- Hg2BaLi3 (space group P6/mmm): DFT (PBEsol) volume 23.8 Å³ per atom
- TaLaRa2O6 (space group I4/m): DFT (r2SCAN) volume 16.8 Å³ per atom
- ZrHf2N (space group Cmmm): DFT (r2SCAN) net magnetic moment 0.00 μB per atom
- BaCs2SiO4 (space group P2_1/m): DFT (r2SCAN) formation energy -2.63 eV per atom
- AgPO3 (space group P212121), gap: HSE06, wavelength: 1550, thickness: 500: an independent-particle absorption spectrum (r2SCAN+rVV10, shifted to HSE06's gap) calculated height of the onset of absorption above the band gap 0.56 eV, refractive index at 1550 nm 1.76, birefringence at 1550 nm 0.018
- BaHfN2 (space group P4/nmm): r2SCAN+rVV10 with independent particles and HSE06's gap, where absorption reaches 1 per μm (remark: by direct transitions alone, 0.05 eV above the indirect gap) photon energy at which absorption reaches 1 per μm 2.29 eV
- LuScS2 (space group Pmmn): anisotropic Eliashberg theory in PBEsol superconducting temperature by anisotropic Eliashberg theory 6.0 K
- GaCu2Ca2 (space group Immm): DFT (PBEsol) density 4.60 g/cm³, states at Fermi level 0.47 per eV per atom
- SnRa2Cs2Te (space group P2_1/m), temperature: 600: self-consistent phonons (a learned potential corrected by r2SCAN, on DFT's structure as the potential relaxed it when warm) lowest static frequency in the superlattice at 600 K by SCPH in a potential corrected to r2SCAN 12 cm⁻¹, static frequency of the softest mode that doubles the cell at 600 K by SCPH in a potential corrected to r2SCAN 12 cm⁻¹, static frequency of the lowest optical mode at Γ at 600 K by SCPH in a potential corrected to r2SCAN 24 cm⁻¹, static frequency of the lowest optical mode at Γ, if it's polar, at 600 K by SCPH in a potential corrected to r2SCAN 24 cm⁻¹, anharmonicity σ at 600 K by SCPH in a potential corrected to r2SCAN 0.43, vibrational free energy at 600 K by SCPH in a potential corrected to r2SCAN -324.9 meV per atom
- Ir2RbP2 (space group I4/mmm): DFT (r2SCAN) phonon-limited resistivity at 300 K along the best direction 15.64 μΩ cm, ratio of the highest to the lowest resistivity by direction 10.72, phonon-limited resistivity at 77 K by Ziman's formula in r2SCAN 3.11 μΩ cm, rise of the phonon-limited resistivity with temperature at 300 K in r2SCAN 0.385 % per K, Drude lifetime of the electrons at 300 K in r2SCAN 18.2 fs, plasma energy in r2SCAN 3.47 eV
- Ca4Ga2As2S3 (space group R3m): DFT (r2SCAN) volume 23.2 Å³ per atom
- TlRbI2Br2 (space group I4mm): DFT (r2SCAN) electronic permittivity 4.24, lowest optical vibration at Γ 20 cm⁻¹, highest vibration at Γ, with the longitudinal shift 175 cm⁻¹